- gaseous HCl, name: hydrogen chloride: ωB97M-V//ωB97X-D3(BJ) (remark: not checked against measurements; the ion is at best metastable) EA_ad (anion is a loosely bound fragment complex) -0.62 eV, negative-ion vertical detachment energy (ion made up of loosely held fragments) 2.23 eV